Ge$_{2}$BiSbTeSe$_{4}$ [#8] was studied in HSE06@PBE, where its calculated smallest direct gap equals 0.427 eV.
Within PBE, Sn$_{2}$BiKO$_{6}$ [#225] (remark: doubtful) is found to have a hole mass (harmonic mean over directions) of 1.364 m_e.
ordered Ge$_{0.5}$Si$_{2.5}$N$_{4}$ [#6] (+3% biaxial strain in the (010) plane) was studied in PBEsol, where its energy relative to the unstrained cell equals 30.93 meV/atom and its mean in-plane stress, positive in tension equals 14.82 GPa.
ordered Ba$_{0.5}$Sr$_{0.5}$TiO$_{3}$ [#225] was studied in MACE-MPA-0+D3(BJ) (machine-learned potential), where its longitudinal speed of sound in a polycrystal equals 7.743 km/s, its transverse speed of sound in a polycrystal equals 4.526 km/s and its elastic Debye temperature equals 644.5 K.
ordered Rb$_{1.5}$Li$_{0.5}$O [#224] was studied in MACE-MPA-0 (machine-learned potential), where its volume equals 24.0 Å³/atom.
ScInAsCl [#160] (at 2 GPa) was studied in r2SCAN+rVV10 (remark: without LO-TO splitting), where its highest zone-center phonon frequency equals 382 cm-1.
ordered Cs$_{0.75}$Rb$_{0.25}$F [#65] was studied in LDA (remark: doubtful), where its hole mass (harmonic mean over directions) equals 2.048 m_e.
Within PBE0@PBE, ordered Mg$_{0.25}$Cd$_{0.25}$Zn$_{0.5}$O [#156] (+2.25% biaxial strain in the (0001) plane, other dimensions held) is found to have a calculated band gap of 2.19 eV.
ordered Ga$_{0.5}$In$_{1.5}$O$_{3}$ [#146] was studied in PBEsol (remark: doubtful), where its hole mass (harmonic mean over directions) equals 1.681 m_e.
MgPbSeTe [#160] was studied in PET-OMat-S (machine-learned potential) (remark: doubtful: it includes the strain energy of another functional's geometry), where its formation energy equals -0.67 eV/atom.
AlB2-type TiB2 [P6/mmm] (+1.12% shear strain between [0001] and [1-100]) was studied in SevenNet-0 (machine-learned potential) (remark: without LO-TO splitting), where its highest zone-center phonon frequency equals 789 cm-1.
Within PBE, ordered Cs$_{0.6}$Rb$_{0.4}$Br$_{0.4}$I$_{0.6}$ [#139] (remark: without LO-TO splitting) is found to have a highest zone-center phonon frequency of 92 cm-1.
HCoSe2 [Cmcm] was studied in PET-OMat-S (machine-learned potential), where its formation energy equals -0.12 eV/atom.
Within PBE, ordered Sn$_{0.25}$Si$_{0.75}$O$_{2}$ [#12] (+2% uniaxial strain along [010]) is found to have an energy relative to the unstrained cell of 4.927 meV/atom and a uniaxial stress, positive in tension of 8.689 GPa.
TaWMoS6 [P3m1] (-0.75% biaxial strain in the (0001) plane) was studied in LDA, where its density of states within about 0.2 eV of the Fermi level equals 0.265 states/eV per atom.
hexagonal InNi$_{2}$ [#194] was studied in TPSS, where its calculated band gap equals 0.00 eV.
Within HSE06@PBE, K3CO3F [R-3c] (-2% biaxial strain in the (10-10) plane) is found to have a calculated smallest direct gap of 5.788 eV.
Within LDA, NiPtFe$_{2}$ [#123] is found to have a density of states within about 0.2 eV of the Fermi level of 0.709 states/eV per atom, a mean Fermi velocity of 3.962 10⁵ m/s, a spin polarisation near the Fermi level of -24.11 % and a largest spin moment on one atom of 2.676 μB.
ordered SnSe$_{0.25}$S$_{0.25}$Te$_{0.5}$ [#123] was studied in PBEsol, where its volume equals 28.3 Å³/atom.
ordered Hf$_{0.5}$Ti$_{0.5}$TaNbC$_{3}$ [#156] (+2.4% uniaxial strain along [0001]) was studied in LDA, where its volume equals 10.9 Å³/atom.
Within r2SCAN, HgNa$_{2}$I$_{4}$ [#82] (+2% biaxial strain in the (001) plane, other dimensions held) is found to have a mean electron effective mass of 0.58 m_e.
Within PBEsol, B20 RuSi (remark: doubtful: the gap is so narrow that the bands may be inverted) is found to have a hole mass (harmonic mean over directions) of 1.376 m_e.
Within PBEsol, LuYMg$_{8}$Rb$_{2}$Sb$_{8}$ [#12] (+1% biaxial strain in the (001) plane) is found to have a mean electron effective mass of 0.27 m_e.
Within MEAM (force field), NiFe$_{2}$ [#164] (-0.75% biaxial strain in the (10-10) plane) is found to have a volume of 11.5 Å³/atom.